With HSE06 on r2SCAN+rVV10 geometries, we obtain for magnesium and zirconium co-doped Al₀.₇₅Sc₀.₂₅N, hexagonal BN-like polymorph with planarity enforced, 8.33% and 8.33% of cation sites respectively (stress-free, one quasi-random Al28Sc12Zr4Mg4N48 cell) (remark: not checked against measurements) an energy referenced to the wurtzite polymorph of 48.0 meV per formula unit.
Calculations on rock salt AlN with Sr on 8.33% of the cation sites and Hf on 8.33% of the cation sites (stress-free, one quasi-random Al40Sr4Hf4N48 cell) with PBEsol (remark: the same calculation in r2SCAN+rVV10 missed its lab check) yield an energy referenced to the wurtzite polymorph of 284.6 meV per formula unit.
With r2SCAN, we obtain for B3-type ZnO with cation-site occupancies of 8.33% Na and 8.33% In (stress-free, one quasi-random Zn40Na4In4O48 cell) (remark: not checked against measurements) an energy referenced to the wurtzite polymorph of 15.4 meV per formula unit.
With r2SCAN, we obtain for Zn₀.₆₇Mg₀.₃₃O in the flat-layer P6_3/mmc-type hexagonal structure (planarity imposed), cation sites 4.17% occupied by Zr and 4.17% vacant for charge neutrality (stress-free, one quasi-random Zn28Mg16Zr2O48 cell) (remark: not checked against measurements) an energy referenced to the wurtzite polymorph of 21.6 meV per formula unit.
With HSE06 on r2SCAN+rVV10 geometries, we obtain for B3-type GaN with cation-site occupancies of 25% Zn and 25% Ge (stress-free, one quasi-random Ga24Zn12Ge12N48 cell) (remark: not checked against measurements) an energy referenced to the wurtzite polymorph of 6.5 meV per formula unit.
With PBEsol, we obtain for B3-type GaN with cation-site occupancies of 16.7% Ca and 8.33% Nb (stress-free, one quasi-random Ga36Ca8Nb4N48 cell) (remark: not checked against measurements) an energy referenced to the wurtzite polymorph of 82.8 meV per formula unit.
Calculations on Mg/Sn co-doped rocksalt AlN with 8.33% Mg and 8.33% Sn on the cation sites (stress-free, one quasi-random Al40Mg4Sn4N48 cell) with r2SCAN (remark: the same calculation in r2SCAN+rVV10 missed its lab check) yield an energy referenced to the wurtzite polymorph of 343.9 meV per formula unit.
Calculations on Sr/Si co-doped rocksalt GaN with 4.17% Sr and 4.17% Si on the cation sites (stress-free, one quasi-random Ga44Sr2Si2N48 cell) with LDA (remark: the same calculation in r2SCAN+rVV10 missed its lab check) yield an energy referenced to the wurtzite polymorph of 816.4 meV per formula unit.
Calculations on rocksalt-structured AlN with substitutional Sb at a cation fraction of 4.17% (stress-free, one quasi-random Al46Sb2N48 cell) with LDA (remark: the same calculation in r2SCAN+rVV10 missed its lab check) yield an energy referenced to the wurtzite polymorph of 285.4 meV per formula unit.
Calculations on lithium and titanium co-doped AlN, hexagonal BN-like polymorph with planarity enforced, 8.33% and 16.7% of cation sites respectively (stress-free, one quasi-random Al36Ti8Li4N48 cell) with r2SCAN+rVV10 (remark: not checked against measurements) yield an energy referenced to the wurtzite polymorph of 73.8 meV per formula unit.
Calculations on scandium-doped zinc blende ZnO, 8.33% of cation sites, with vacancy compensation on 4.17% of cation sites (stress-free, one quasi-random Zn42Sc4O48 cell) with r2SCAN (remark: not checked against measurements) yield an energy referenced to the wurtzite polymorph of 14.8 meV per formula unit.
With r2SCAN, we obtain for Zn/Mo co-doped rocksalt GaN with 25% Zn and 8.33% Mo on the cation sites (stress-free, one quasi-random Ga32Zn12Mo4N48 cell) (remark: the same calculation in r2SCAN+rVV10 missed its lab check; an electronic state is unsure; a structure has almost no gap, so the k-mesh may be too coarse) an energy referenced to the wurtzite polymorph of 672.0 meV per formula unit.
Calculations on beryllium and germanium co-doped GaN, hexagonal BN-like polymorph with planarity enforced, 12.5% and 12.5% of cation sites respectively (stress-free, one quasi-random Ga36Be6Ge6N48 cell) with HSE06 on r2SCAN+rVV10 geometries (remark: not checked against measurements) yield an energy referenced to the wurtzite polymorph of 456.1 meV per formula unit.
Calculations on B3-type AlN with cation-site occupancies of 25% Sr and 25% Ge (stress-free, one quasi-random Al24Sr12Ge12N48 cell) with HSE06 on r2SCAN+rVV10 geometries (remark: not checked against measurements) yield an energy referenced to the wurtzite polymorph of 128.9 meV per formula unit.
Calculations on Mg/Hf co-doped rocksalt AlN with 25% Mg and 25% Hf on the cation sites (stress-free, one quasi-random Al24Mg12Hf12N48 cell) with r2SCAN+rVV10 (remark: this method missed its lab check) yield an energy referenced to the wurtzite polymorph of 90.3 meV per formula unit.
With HSE06 on r2SCAN+rVV10 geometries, we obtain for B3-type AlN with cation-site occupancies of 8.33% Sr and 8.33% Ti (stress-free, one quasi-random Al40Sr4Ti4N48 cell) (remark: not checked against measurements) an energy referenced to the wurtzite polymorph of 50.7 meV per formula unit.
With LDA, we obtain for Li/Ta co-doped rocksalt AlN with 16.7% Li and 16.7% Ta on the cation sites (stress-free, one quasi-random Al32Li8Ta8N48 cell) (remark: the same calculation in r2SCAN+rVV10 missed its lab check) an energy referenced to the wurtzite polymorph of -98.4 meV per formula unit.
With r2SCAN+rVV10, we obtain for Zn₀.₆₇Mg₀.₃₃O in the flat-layer P6_3/mmc-type hexagonal structure (planarity imposed), cation sites 4.17% occupied by Ge and 4.17% vacant for charge neutrality (stress-free, one quasi-random Zn28Mg16Ge2O48 cell) (remark: not checked against measurements) an energy referenced to the wurtzite polymorph of 10.0 meV per formula unit.
With r2SCAN, we obtain for yttrium-doped rocksalt ZnO, dopant site fraction 4.17%, compensating cation-vacancy site fraction 2.08% (stress-free, one quasi-random Zn45Y2O48 cell) (remark: the same calculation in r2SCAN+rVV10 missed its lab check) an energy referenced to the wurtzite polymorph of 164.2 meV per formula unit.
With r2SCAN, we obtain for zinc and zirconium co-doped Al₀.₇₅Sc₀.₂₅N, hexagonal BN-like polymorph with planarity enforced, 8.33% and 8.33% of cation sites respectively (stress-free, one quasi-random Al28Sc12Zr4Zn4N48 cell) (remark: not checked against measurements) an energy referenced to the wurtzite polymorph of 89.7 meV per formula unit.
Calculations on B3-type Al₀.₆₇Sc₀.₃₃N with cation-site occupancies of 8.33% Mg and 8.33% Si (stress-free, one quasi-random Al24Sc16Si4Mg4N48 cell) with PBEsol (remark: not checked against measurements) yield an energy referenced to the wurtzite polymorph of 84.2 meV per formula unit.
Calculations on B3-type Al₀.₇₅Sc₀.₂₅N with cation-site occupancies of 2.08% Ca and 2.08% Si (stress-free, one quasi-random Al34Sc12SiCaN48 cell) with LDA (remark: not checked against measurements) yield an energy referenced to the wurtzite polymorph of 104.9 meV per formula unit.
With r2SCAN, we obtain for zinc blende BeO with Mg on 8.33% of the cation sites (stress-free, one quasi-random Be44Mg4O48 cell) (remark: not checked against measurements) an energy referenced to the wurtzite polymorph of 22.5 meV per formula unit.
With LDA, we obtain for B3-type AlN with cation-site occupancies of 16.7% Ca and 16.7% Ge (stress-free, one quasi-random Al32Ca8Ge8N48 cell) (remark: not checked against measurements) an energy referenced to the wurtzite polymorph of 50.1 meV per formula unit.